DFT results

| formula | symmetry | method | atomic volume [Å³ per atom] |
|---|---|---|---|
| intermetallic ScNbMoGa | #99 | DFT-HSE06 | 18 |